Formula & Space group & Case & Theory & Result \\
\hline
tetragonal Y$_{2}$ZrP$_{3}$ & I4/mmm, #139 & (001)-plane biaxial strain: +1%, cell clamped out of plane & DFT-HSE06 & lowest zone-center optical phonon frequency (negative if imaginary) 106.0 1/cm \\
L12 TiRh$_{3}$ & - & -3% strain applied along the [111] axis & HSE03 & lowest zone-center optical phonon frequency (negative if imaginary) 162.0 1/cm \\
rhombohedral ordered AlAs$_{0.2}$Sb$_{0.8}$ & R3m, #160 & - & DFT-PBEsol & lowest zone-center optical phonon frequency (negative if imaginary) 37.27 1/cm; lattice thermal conductivity (κ$_{xx}$ + κ$_{yy}$ + κ$_{zz}$)/3 at 300 K 25.97 W/mK; κ$_{L}$ (⊥ c, 300 K) 28.40 W/mK; direction-averaged lattice contribution to the thermal conductivity at 300 K with every element isotopically pure 26.37 W/mK \\
orthorhombic Ga$_{2}$STe$_{2}$ & Imm2, #44 & at 4 gigapascals & DFT-PBEsol & lowest zone-center optical phonon frequency (negative if imaginary) 58.48 1/cm \\